Simulation summary

[Meep, on r2SCAN] antiperovskite Ti3InC (space group Pm-3m): WGP ER (λ = 365 nm) = 25.9 dB, wire-grid polarizer transmittance at 365 nm = 65 %